Simulation summary

Ta2NbP3 (Amm2), (010) surface, 6.6 Å film by PET-OMAD-S (machine-learned potential) (remark: doubtful: the cells may differ in a second way, such as a distortion that only some of them made, so their differences needn't come from the stated change) => E_surf 2.43 J/m^2
CsCl-type RhAl(110), 4.2 Å film by DFT (PBE) => E_surf 1.91 J/m^2
TaPt3(100) (Pmmn), 4.6 Å film by EAM (force field) => E_surf 1.79 J/m^2
CoNiSi2(100) (Pmn21), 9.5 Å film by PW91 (remark: doubtful: it includes the strain energy of another functional's geometry) => E_surf 1.95 J/m^2
ordered Hf0.5Zr0.5Se2(010) (P21/m), 4.0 Å film by r2SCAN meta-GGA => E_surf 0.31 J/m^2
clinopyroxene MgGeO3(001) (C2/c), 5.1 Å film by DFT (PBEsol) => E_surf 1.17 J/m^2
Ni3Sn2Sb2(001) (C2/m), 5.0 Å film by MACE-MPA-0 (machine-learned potential) => E_surf 0.41 J/m^2
PdPb2(101) (I4/mcm), 6.8 Å film by PET-MAD-S 1.6 (machine-learned potential) => E_surf 0.58 J/m^2
ordered Mg0.2Cd0.8Se(11-20) (R3m), 8.7 Å film by PET-OMat-S (machine-learned potential) => E_surf 0.29 J/m^2
1H-CaAlSi(11-20), 16.8 Å film by MACE-MPA-0 (machine-learned potential) => E_surf 0.96 J/m^2
Si3CGe2(11-20) (P3m1), 5.4 Å film by DFT-LDA => E_surf 0.91 J/m^2
SnAl2(0001) (P6222), 13.0 Å film by DFT (PBEsol) => E_surf 0.55 J/m^2
HfV3(010) (Cmmm), 9.2 Å film by PET-OMAD-S (machine-learned potential) => E_surf 1.69 J/m^2
tetragonal TlInTe2 (I4/mcm), (100) surface, 12.6 Å film by r2SCAN meta-GGA => E_surf 0.18 J/m^2
ordered In0.5Ga0.5As0.5Sb0.5(11-20) (P3m1), 4.3 Å film by AM05 (remark: doubtful: it includes the strain energy of another functional's geometry) => E_surf 0.28 J/m^2
ordered Sc0.5In0.5N(11-20) (R-3m), 6.5 Å film by DFT-LDA (remark: doubtful: it includes the strain energy of another functional's geometry) => E_surf 2.20 J/m^2